When the NiCl2 + H → NiCl + HCl reaction with all species adsorbed on Ni(111) is calculated with rev-vdW-DF2 (remark: the saddle is only one stage's, and another may be higher; DFT didn't follow the whole path), the stretched Ni-Cl bond length in the TS geometry (bond breaking) is 3.53 Å, the Cl-H bond length in the transition state (forming bond) is 1.30 Å, the magnitude of the imaginary frequency at the transition state in the rigid-slab approximation is 53 cm-1, the net Bader charge of the adsorbate at the transition state is -0.23 e and the ZPE difference between transition state and initial state is -0.02 eV.
We ran rev-vdW-DF2 on the reaction Ni(tmeda)Cl2* + AlH3* → Ni(tmeda)Cl* + AlH3Cl* on Al-terminated Ni2Al3(10-11) (tmeda: tetramethylethylenediamine) (remark: an earlier saddle may be higher) and found that its stretched Ni-Cl bond length in the TS geometry (bond breaking) is 3.25 Å, its Cl-Al bond length in the transition state (forming bond) is 3.49 Å, its magnitude of the imaginary frequency at the transition state in the rigid-slab approximation is 40 cm-1, its net Bader charge of the adsorbate at the transition state is -3.41 e and its ZPE difference between transition state and initial state is -0.01 eV.